Simulation summary

* α-tellurium dioxide: diffusion Monte Carlo on cohesion (with LDA's fixed nodes, against r2SCAN+rVV10) DMC correction to the cohesive energy -0.35 eV atom⁻¹
* CePd2Al7 (space group Cmmm): r²SCAN formation energy per atom -0.53 eV atom⁻¹
* Fe2VO5 (space group P-1): r²SCAN formation energy per atom -1.97 eV atom⁻¹
* NSO3F3 (space group R3): r2SCAN+D4 V/N 14.0 Å³ per atom
* Sr3Rh2O5Cl2 (space group I4/mmm): r²SCAN magnetic moment per atom 0.00 μ_B/atom
* Cu2MgO4 (space group C2/c): LDA magnetic moment per atom 0.00 μ_B/atom
* K2VAsO5 (space group Pm), start: HSE06: GW (G0W0@HSE06) calculated energy gap 4.31 eV
* cesium cadmium bromide (space group I4/mcm): r²SCAN volumetric mass density 4.73 g/cc, formation energy ΔEcp relative to the most competing phases 21 meV/atom, cohesive energy of the solid 2.63 eV atom⁻¹ [expt.: CsCdBr3 (hexagonal, P63/mmc): density 4.77 g/cm³]
* Tl4NpO5 (space group I4/m): r²SCAN volumetric mass density 9.70 g/cc, formation energy ΔEcp relative to the most competing phases -35 meV/atom, cohesive energy of the solid 4.41 eV atom⁻¹
* NO2I (space group P21/m): r2SCAN+D4 magnetic moment per atom 0.00 μ_B/atom
* KLaTiReO6 (space group C2/m): r²SCAN volumetric mass density 6.88 g/cc, formation energy ΔEcp relative to the most competing phases 43 meV/atom, cohesive energy of the solid 6.20 eV atom⁻¹
* LaRuBe (space group P4/nmm): r2SCAN+rVV10 volumetric mass density 7.45 g/cc, formation energy ΔEcp relative to the most competing phases 192 meV/atom, cohesive energy of the solid 5.10 eV atom⁻¹, DOS at the Fermi level 0.47 per eV per atom
* Na3CoH6 (space group Fm-3m): r²SCAN volumetric mass density 2.28 g/cc, formation energy ΔEcp relative to the most competing phases 20 meV/atom, cohesive energy of the solid 2.49 eV atom⁻¹
* Sr4ZrN4 (space group Cmcm), no spin: PBE calculated min. direct gap 1.20 eV
* Zr2CoP (space group P21/m), non-spin-polarized: r²SCAN V/N 16.6 Å³ per atom
* Li2SnV3O8 (space group Cc): r2SCAN+U (remark: the magnetic order is undecided) magnetic moment per atom 0.36 μ_B/atom